AlN(0001) surface with three F atoms per four surface Al atoms, surface Al atom (bonded to 3 N and F; 1.8 Å below the adsorbate-free surface's top heavy atom; one of 2 alike) beside intact adsorbed HBr, adsorbed at a surface density of 1.00 × 10¹⁴ per cm²
functional: r²SCAN on r²SCAN+rVV10 geometries
remark: the slab has an unscreened polarization field; at best metastable, as a reacted form is lower; a bond of the surface opens
ground-state partial charge on Al from Bader analysis: 2.42 e
final-state Bader charge of Al, including the core-hole charge: 2.68 e
spread of the Al 2p3/2 initial-state shifts across like atoms (highest minus lowest): 0.13 eV